First-principles data

Within r2SCAN+rVV10, AsInTe₃ (R3m) is found to have a magnetic moment per atom of 0.0 Bohr magnetons per atom.
double perovskite InO₆Sr₂Ta was studied in r2SCAN, where its magnetic moment per atom equals 0.0 Bohr magnetons per atom.
ZnSc2O4 (Fd-3m) was studied in r2SCANh, where its magnetic moment per atom equals 0.0 Bohr magnetons per atom.
Within r2SCAN, ScPtIn (P-62m) is found to have a magnetic moment per atom of 0.0 Bohr magnetons per atom.